rhombohedral AgIrS<sub>2</sub> [R-3m, rhombohedral] by rSCAN → calculated smallest direct gap 1.389 eV
LiBa2CuAs2 [P-6m2] by HSE06 → calculated smallest direct gap 1.108 eV, orientationally averaged effective hole mass (harmonic average) 0.188 mₑ
triclinic Li<sub>2</sub>MgSiSe<sub>3</sub>S [P1, triclinic], at the lattice parameters of Li<sub>2</sub>MgGeSe<sub>3</sub>S by HSE06 → calculated smallest direct gap 4.014 eV
hexagonal AgAuAl<sub>2</sub>O<sub>4</sub> [P-6m2, hexagonal], external pressure of 2.5 GPa by LDA → calculated smallest direct gap 1.754 eV
monoclinic BaAsH [P2<sub>1</sub>/m, monoclinic] by HSE06 → calculated smallest direct gap 1.287 eV
orthorhombic CsHO [Cmc2<sub>1</sub>, orthorhombic], at the lattice parameters of RbHO by mBEEF → calculated smallest direct gap 4.689 eV
2H-YCuO<sub>2</sub> [P6<sub>3</sub>/mmc, hexagonal], -1.6% uniaxial strain parallel to [0001] by DD-RSH-CAM → calculated smallest direct gap 5.103 eV
3R-WS<sub>2</sub> [R3m, rhombohedral], +4.5% shear deformation between [11-20] and [0001] by r2SCAN+D3(BJ) → calculated smallest direct gap 1.963 eV [observed: unstrained WS2 (3R, R3m): smallest direct gap 2.06 eV (77 K, A exciton transition energy, exciton binding not added)]
monoclinic ordered CdGeAs<sub>0.5</sub>P<sub>1.5</sub> [C2, monoclinic], -2% uniaxial strain parallel to [100] by DD-r2SCANH → calculated smallest direct gap 1.368 eV
rhombohedral ordered In<sub>0.25</sub>Ga<sub>0.75</sub>P<sub>0.75</sub>Sb<sub>0.25</sub> [R3m, rhombohedral] by r²SCAN (remark: doubtful: the gap is so narrow that the bands may be crossed or inverted) → calculated smallest direct gap 0.021 eV
rhombohedral MnSiO<sub>3</sub> [R-3, rhombohedral] by DD-RSH-CAM → calculated smallest direct gap 7.188 eV, maximum local spin moment 4.434 Bohr magnetons
BeZnSi2P4 [I-4] by r²SCAN → calculated smallest direct gap 1.568 eV